Calculated properties

monoclinic C8H4N2 (P2_1/c) | DD-RSH-CAM | computed min. direct gap: 5.945 eV